DFT results

PBEsol on rescaled r2SCAN geometries (VASP) gives a substitutional aluminum atom occupying the germanium site at the (0001) stacking fault of type I3 (T2) in hexagonal Ge (space group P6_3/mmc, hexagonal) (in the q = -1 charge state) (remark: not checked against measurements) a segregation energy (on the site nearest the fault plane, negative if bound) of 0.004 eV and a segregation energy (on the lowest site near the fault, negative if bound) of 0.000 eV.

PBEsol on r2SCAN geometries predicts that Hg solute atom at an Zn lattice site, coherent TB on (111), in cubic ZnTe (space group F-43m, cubic) (twinned by rotation, not reflection, net charge 0) (remark: not checked against measurements) has a segregation energy (on the site nearest the fault plane, negative if bound) of -0.014 eV.

PBEsol on rescaled r2SCAN geometries (VASP) gives Hf solute atom at an Al lattice site, coherent TB on (111), in cubic Al (space group Fm-3m, cubic) (remark: not checked against measurements; the reference site may not be converged) a segregation energy (on the site nearest the fault plane, negative if bound) of -0.046 eV.

PBEsol on r2SCAN geometries gives Ru on Cu's site at the top of the slip by 1/6[11-2] on (111) in Cu (space group Fm-3m) (remark: not checked against measurements) a segregation energy (on the site nearest the fault plane, negative if bound) of 0.017 eV and a segregation energy (on the lowest site near the fault, negative if bound) of -0.009 eV.

r2SCAN meta-GGA gives Os substituting for Ir at an intrinsic stacking fault (ISF) on (111) in cubic Ir (space group Fm-3m, cubic) (remark: not checked against measurements) a segregation energy (on the site nearest the fault plane, negative if bound) of -0.087 eV.

RPBE on r2SCAN geometries predicts that Cd on Os's site at the I2 stacking fault on (0001) in Os (space group P63/mmc) (remark: not checked against measurements; the reference site may not be converged) has a segregation energy (on the site nearest the fault plane, negative if bound) of -0.904 eV.

PBEsol on r2SCAN geometries predicts that Li substituting for Ag at the unstable stacking fault for 1/6[11-2] slip on (111) in cubic Ag (space group Fm-3m, cubic) (remark: not checked against measurements) has a segregation energy (on the site nearest the fault plane, negative if bound) of -0.004 eV and a segregation energy (on the lowest site near the fault, negative if bound) of -0.001 eV.

r2SCAN (VASP) predicts that interstitial H at the single Shockley stacking fault (3,1) on (0001) in SiC (space group P63mc) (4H polytype, Zhdanov numbers counted towards the Si face, charge +1) (remark: not checked against measurements; a relaxation didn't converge; uncertain by about 0.005 eV from the potential step across the fault) has a segregation energy (on the lowest site in or beside the fault, negative if bound, from the side of the polar fault on which the guest's energy is lower) of 0.004 eV.